{"formula": "gaseous TiF2(OH)2⁻", "case": "doublet, anion of: difluorodihydroxotitanium", "xc": "ωB97X-D3(BJ)", "centre-to-ligand Ti–F distance [Å]": 1.877, "centre-to-ligand Ti–O distance [Å]": 1.921, "θ(F–Ti–F) [degrees]": 110, "min ∠F-Ti-O [degrees]": 106, "maximum F-Ti-O angle [degrees]": 116, "θ(O–Ti–O) [degrees]": 103}
{"formula": "pair of neutral Kr and Lu atoms in vacuum", "case": "collision: head-on, energy: CM frame, electronic state: lowest found", "xc": "scalar-relativistic CCSD(T)", "remark": "not checked against measurements", "minimum internuclear distance at a collision energy of 1000 eV [Å]": 0.679}
{"formula": "appearance of O⁺ from gaseous WO2Br2 under electron impact (co-products: WOBr2 + 2 e⁻)", "xc": "ωB97M-V//ωB97X-D3(BJ)", "remark": "not checked against measurements; a ground state's spin is unsure", "thermodynamic energy threshold E_thr at 0 K [eV]": 20.59}
{"formula": "α-MoO3(010) (initially bare) after replacement of 3.1 O/nm² with 2 F per O", "case": "cell area 1.29 nm²", "xc": "r²SCAN+rVV10", "remark": "a rebuilt layer, which a real surface needn't reach; the slab may be too thin", "average Bader charge on added F atoms coordinated to 1 Mo [e]": -0.57, "mean bonded F-Mo interatomic distance, added F attached to 1 Mo [Å]": 1.843}